Within DD-RSH-CAM, Ge on Ca's site in CaF2 (space group Fm-3m) is found to have a shortest Ge–F separation, defect charge -4 of 2.40 Å and a Ge dopant offset from the lattice site at q = -4 of 1.11 Å.